DFT results

Si dangling bond back-bonded to one Ge, one O and one Si near the interface of HfO₂/SiO₂ on Si₀.₅Ge₀.₅(001) pseudomorphically strained to Si, 0.7 Å into the Si0.5Ge0.5 from interface 1, the upper (001) face of Si0.5Ge0.5 against SiO2, total charge +1, reaction: Si-H + H in a bond of the channel → bare Si + H2
functional: r2SCAN
remark: one path at one site in one model; the same calculation in HSE06 missed its lab check
initial state energy (EIS) with respect to the isolated neutral DB, gaseous H₂ and a hole at the Si₀.₅Ge₀.₅ valence band edge: 0.24 eV
activated-complex energy relative to an isolated uncharged dangling bond, H₂ in vacuum and a hole at the Si₀.₅Ge₀.₅ valence-band top: 1.03 eV
E_final − [E(isolated DB⁰) + E(H₂, gas) + E(h⁺ at Si₀.₅Ge₀.₅ VBM)]: 0.30 eV